{"compound": "BaRhGe3 (100)", "space_group": "No. 107", "system": "9.0 Å thick film", "method": "r²SCAN+D3(BJ)-ATM", "density of states within about 0.2 eV of the Fermi level [states/eV per atom]": 0.604}